[r2SCAN+rVV10] amorphous-phase HfSiO4, reaction Si-O + HCl → Si-Cl + H-O of one molecule with one Si-O bond, single typical site, bond length 1.62 Å, target Si coordination: 4 O, leaving O coordination: 2 Si, bond angle at O: 138°, molecule alongside but not yet reacted (remark: a learned potential made the glass; other bonds change too): Bader charge of the attacked Si = 3.26 e, Bader charge of the leaving O = -1.59 e, Bader charge of the molecule's Cl = -0.45 e, Bader charge of the transferred H = 0.43 e
[DFT-HSE06] GaAl3P4 in P-43m, No. 215, Ta interstitial, ordered alloy (remark: a lower state may be missing; this method missed its lab check on levels): emission width at 300 K (electron capture at charge +2) = 0.25 eV
[r2SCAN+rVV10] adsorbate-free Si(001)-(2x1), band of the scissor of GeH2 bonded to two Ge (mixed with the scissor of GeH2 bonded to Ge; one mode per cell) at the reacting site after the step Ge2H6(g) → Ge2H5* + H* (at neighbouring atoms of two dimers in one row (bare Si and bare Ge)), simulation cell of 2.4 nm² (remark: not checked against measurements; the product may have lower forms): infrared intensity (per cell, field normal to the surface) = 41 km/mol
[r2SCAN+rVV10//rev-vdW-DF2] Al(CH3)3 adsorbed on CH3-precovered Rh(111) with 7.0 CH3 per nm², A = 1.01 nm² (remark: the slab's lower magnetic state isn't used; a rough estimate, and no saddle; the path's top lies elsewhere): energy to press the molecule through the layer, relative to the gas = 0.40 eV
[DFT-r2SCAN] amorphous 2:3:1 indium-gallium-zinc oxide, Ga atom (bonded to 5 O at 1.82 to 2.08 Å), non-defective cell, melt-quench realization 5 (remark: such values missed their lab check; a learned potential made the glass): quadrupole coupling C_Q of ⁷¹Ga = 18.4 MHz, field-gradient asymmetry η = 0.80
[LAK on r2SCAN geometries] amorphous In-Zn oxide (In:Zn = 5:1), O atom (bonded to 3 In; to 4 In without the defect; 2.38 Å from the defect) at an O vacancy (charge +2; the missing O was bonded to 4 In; nearest metals In at 2.1 Å, In at 2.4 Å, In at 2.6 Å, In at 3.1 Å and In at 3.1 Å) (remark: such values missed their lab check; a learned potential made the glass): quadrupole coupling C_Q of ¹⁷O = 5.27 MHz
[HISS] single oxygen vacancy flanked by 2 N that substitute for 2 O, near the interface of amorphous SiO2 on amorphous InGaZnO4, a-InGaZnO4 side of interface 1, d = 6.4 Å (remark: one site in one model; a nearby site is lower; a lower state of another sort isn't counted; a lower structure may be missing; the defect moves or rebonds away from this site; an unsure charge correction; not checked against measurements): passivation reaction energy (negative if exothermic) exchanging atoms with N2 molecules and O2 molecules (Fermi level at mid-gap of amorphous InGaZnO4) = 3.41 eV
[RPBE on r2SCAN geometries] titanium mononitride (TiN) in Fm-3m, No. 225, In_i migration (remark: not checked against measurements): migration barrier (in all three dimensions) = 1.31 eV, solution energy at the highest saddle (against bulk In) = 15.32 eV, energy of the true interstitial above the lowest form, where it takes a host atom's site = 0.94 eV, migration barrier as a true interstitial, never resting on a host atom's site = 0.37 eV